Q: What does HSEsol give for Ru5Mo3 (P4/mmm)?
A: The lowest optical phonon frequency at Γ (imaginary shown as negative) is 87.64 cm^-1.

Task: estimate the PBEsol result for cubic PaRu2In (Fm-3m) (+1.6% biaxial strain in the (001) plane).
Answer: lowest optical phonon frequency at Γ (imaginary shown as negative) 90.07 cm^-1

Task: estimate the PET-OMat-S (machine-learned potential) result for orthorhombic Ir2Rh4Al3Cd3 (Pmmm).
Answer: lowest optical phonon frequency at Γ (imaginary shown as negative) 80.99 cm^-1

Task: estimate the MACE-MPA-0 (machine-learned potential) result for trigonal Ru2Mn (P-3m1) (remark: not the ground state).
Answer: lowest optical phonon frequency at Γ (imaginary shown as negative) -131.6 cm^-1

Task: estimate the PET-OMat-S (machine-learned potential) result for orthorhombic Ti3In5 (Pmmm).
Answer: lowest optical phonon frequency at Γ (imaginary shown as negative) 72.36 cm^-1

Q: What does HSE12s give for tetragonal Ta3Mo5 (P4/mmm)?
A: The lowest optical phonon frequency at Γ (imaginary shown as negative) is 59.79 cm^-1.

Q: What does PBEsol give for Sr2AgO2Cl (R-3m)?
A: The lowest optical phonon frequency at Γ (imaginary shown as negative) is 54.35 cm^-1, the relative permittivity ε_r (electronic contribution, averaged over directions) is 3.800, the onset of the high-absorption region (α ≥ 10/μm) is 3.244 eV, the reflectivity R(λ = 589 nm) is 13.58 %, the n at 589 nm is 2.167 and the extinction coefficient k at 589 nm is 0.000.

Task: estimate the SevenNet-0+D3(BJ) (machine-learned potential) result for tetragonal Rb4HfO4 (I-42m).
Answer: lowest optical phonon frequency at Γ (imaginary shown as negative) 24.08 cm^-1

Task: estimate the PBEsol result for orthorhombic Zr3Pt (Cmcm).
Answer: lowest optical phonon frequency at Γ (imaginary shown as negative) 66.76 cm^-1

Task: estimate the r2SCAN result for tetragonal Zr2VReGe2 (P-4m2).
Answer: lowest optical phonon frequency at Γ (imaginary shown as negative) 45.67 cm^-1

Q: What does HSE06 give for GdBi2O4Cl (P4/mmm) (-3% biaxial strain in the (001) plane, other dimensions held)?
A: The lowest optical phonon frequency at Γ (imaginary shown as negative) is 63.14 cm^-1.

Q: What does PBEsol give for Ge5MoRh4 (P4/mmm)?
A: The lowest optical phonon frequency at Γ (imaginary shown as negative) is 39.67 cm^-1.